Simulation summary

According to HSE06 ΔSCF on r2SCAN+rVV10 geometries, a surface Hf atom (bonded to 7 O; 2.6 Å below the adsorbate-free surface's top heavy atom) beside intact adsorbed Zr(NMe2)4 on OH-terminated amorphous HfO$_2$ (6.7 OH nm⁻²) (at a coverage of 0.84/nm²) (remark: its lab check passed, but had no case like this; one small patch, and a learned potential made the glass; its calibration, in a metal, may not carry over; at best metastable, as a reacted form is lower; a bond of the surface opens; less sure for a transition metal in a compound) has a core-level Hf 4f7/2 binding energy (from the vacuum level of the adsorbate-free surface, calibrated to one measured line) of 21.13 eV.